First-principles data

Formula, Case, Theory, Remark, N_contacts/A for O(film)–Co(electrode) [per nm²], "Minimum d(O–Co) across the interface (film O, electrode Co) [Å]", "Average O–Co contact length (O in the film, Co in the electrode) [Å]", N_contacts/A for Ba(film)–Co(electrode) [per nm²], "Minimum d(Ba–Co) across the interface (film Ba, electrode Co) [Å]", "Average Ba–Co contact length (Ba in the film, Co in the electrode) [Å]"
shorted MIM structure with cobalt-terminated CoAl(001) plates and a (001)-oriented P4mm BaTiO₃ insulator, "17 cation planes thick, ending in BaO, CsCl-type CoAl strained to fit the film, abrupt single-domain model, at the interface that the polarization points toward", r2SCAN+rVV10, not checked against measurements, 6.4, 2.07, 2.07, 31.8, 2.38, 3.30